First-principles data

crystal  space group  system  theory  result
rhombohedral RhFeTl2O6  R3, no. 146  -  r2SCAN+U  Drude plasma frequency 0.33 eV; RMS Fermi velocity 1.61 ×10⁵ m/s; electrical resistivity times electron MFP 932 ×10⁻¹⁶ Ω m²; ω_p,min 0.32 eV; maximum plasma frequency 0.35 eV; ρ × λ (best axis) 874 ×10⁻¹⁶ Ω m²
Ba2IrPtAl4  Amm2  193Ir Mössbauer spectrum  DFT (r2SCAN)  isomer shift at Ir nuclei with respect to a metallic Ir absorber 1.08 mm/s
monoclinic ZrAu2Te3  C2/m, no. 12  -  hybrid DFT (HSE06)  theoretical energy band gap 0.7 eV
rhombohedral V2MnSe4S2  R3m, no. 160  -  r2SCAN+rVV10  DOS at the Fermi level 0.21 per eV per atom